Simulation summary

## trigonal Mg$_{3}$Au intermetallic in #157
r2SCAN-L results
density of states within about 0.4 eV of the Fermi energy: 0.289 states/eV per atom

## Co2Ni in I4/mmm
DFT (r2SCAN) results
formation energy: 0.0 eV per atom

## tetragonal MgNbPt$_{2}$ intermetallic in #123, (110)-oriented surface, thickness t = 8.1 Å
optB88-vdW results
density of states within about 0.2 eV of the Fermi energy: 0.751 states/eV per atom

## Ba2Au3 in R-3m, (10-11) surface, 12.2 Å film
rMGGAC results
density of states within about 0.2 eV of the Fermi energy: 0.614 states/eV per atom

## Mn3Ni in Fmmm
DFT (r2SCAN) results
remark: doubtful
density of states within about 0.4 eV of the Fermi energy: 0.626 states/eV per atom
spin polarisation near the Fermi level: -40.73 %
largest local spin magnetic moment μ$_{spin}$: 3.792 Bohr magnetons

## monoclinic Hg$_{3}$TeSe$_{2}$ in #6
Stillinger-Weber (force field) results
Voigt–Reuss–Hill shear modulus: 16.80 GPa
aggregate Young's modulus Y (VRH): 45.13 GPa
ω$_{max}$(Γ) of the simulation cell: 209.8 cm^-1
energy of mixing ΔE$_{mix}$ (reference states: HgSe and HgTe, both in space group R3m): 8.672 meV per atom
VRH Poisson's ratio: 0.343
isotropic aggregate V$_{P}$: 2.926 km/s

## monoclinic Ag$_{4}$Al$_{2}$Ga intermetallic in #6
DFT (PBEsol) results
calculated band gap: 0.0 eV

## tetragonal Ti$_{4}$CrPd$_{3}$ intermetallic in #123
r2SCAN+rVV10 results
density of states within about 0.4 eV of the Fermi energy: 1.075 states/eV per atom

## tetragonal Hf$_{4}$TiZn$_{5}$ intermetallic in #123, (101)-oriented surface, thickness t = 6.3 Å
PBEsol+DMFT results
largest paramagnetic-state d-shell local moment at long times: 0.429 Bohr magnetons
largest instantaneous d-shell magnetic moment: 1.791 Bohr magnetons
quasi-particle mass in units of the bare band mass: 1.076

## tetragonal HfCoAl$_{2}$ intermetallic in #123, Hf-site Ta, 1 of 8 replaced
DFT (r2SCAN) results
remark: doubtful
net spin magnetic moment per cell: 6.114 Bohr magnetons

## tetragonal Ge$_{3}$Si$_{5}$ in #115
DFT (r2SCAN) results
calculated largest E$_{g}$ near the Fermi energy: 0.703 eV
calculated occupied-unoccupied gap: 0.703 eV

## monoclinic In$_{2}$Ga$_{2}$N$_{3}$As in #8, (010)-oriented surface, thickness t = 8.5 Å
hybrid DFT (HSE06) results
electron affinity: 4.3 eV

## hexagonal zirconium monotelluride in #187
HISS results
density of states within about 0.4 eV of the Fermi energy: 0.141 states/eV per atom

## HfZrNbN2 in R3m
PET-OMAD-S (machine-learned potential) results
Voigt–Reuss–Hill shear modulus: 101.3 GPa
aggregate Young's modulus Y (VRH): 262.3 GPa
c$_{11}$: 366.6 GPa
c$_{12}$: 114.8 GPa
c$_{13}$: 148.6 GPa
c$_{33}$: 356.7 GPa

## cubic francium thallium rhodium fluoride (Fr$_{2}$TlRhF$_{6}$) in #225, (110)-oriented surface, thickness t = 13.1 Å
TM results
IP: 4.6 eV

## monoclinic molybdenum diarsenide in #12, Mo-site Al, 1 of 12 replaced
DFT (LDA) results
density of states within about 0.4 eV of the Fermi energy: 0.424 states/eV per atom

## monoclinic barium strontium rhodium oxide (BaSrRhO$_{3}$) in #12
DFT (PBEsol) results
lowest zone-center optical phonon frequency (negative if imaginary): 77.37 cm^-1

## Mg2STe in I-42d, (110) surface, 4.3 Å film
MS1 results
surface energy: 0.4 J m-2

## monoclinic strontium copper indium selenide (SrCuInSe$_{3}$) in #11
HSE12 results
calculated band gap: 1.4 eV

## tetragonal RuPtNiAl$_{3}$ intermetallic in #99, (110)-oriented surface, thickness t = 8.6 Å
r2SCAN+rVV10 results
WF: 4.9 eV

## BaAg2Zn2 in I4/mmm
DFT (PBEsol) results
lowest zone-center optical phonon frequency (negative if imaginary): 37.43 cm^-1

## Nb2Ir6Al3Si in I4mm
GAM results
volume per atom: 14 Å^3/atom

## tetragonal platinum zinc silicide (Pt$_{7}$ZnSi$_{2}$) in #139
DFT (r2SCAN) results
volume per atom: 15 Å^3/atom

## monoclinic Sn$_{3}$Ge$_{7}$C$_{2}$ in #8
r2SCAN+SOC results
density of states within about 0.4 eV of the Fermi energy: 0.145 states/eV per atom